FeVMoO$_{7}$ in P$\bar{1}$, triclinic by r2SCAN+U -> modulus of rigidity 25 GPa, Young's modulus of elasticity 68 GPa
t-zirconium oxide by r2SCAN+rVV10 -> modulus of rigidity 79 GPa, Young's modulus of elasticity 208 GPa [measured: Young's modulus 205 GPa (298 K, partially stabilised with 3 mol% Y2O3); ZrO2 (monoclinic, P21/c): shear modulus 97 GPa (polycrystal, extrapolated to zero porosity)]